Calculated properties

HSE06 ΔSCF on r2SCAN geometries gives a gallium–bismuth defect pair (Ga_Si–Bi_Si) in diamond cubic Si in Fd-3m (charge 0, atom: Bi with 3 Si at 2.61 Å and 1 Ga at 2.67 Å, part of the defect) (remark: such values missed their lab check, which had only other elements; one k-point can split like atoms by about 0.3 eV; the frozen core may make Bi's shifts too large) a Bi 4f XPS chemical shift vs. Bi on the Si site (q = +1) of -0.62 eV.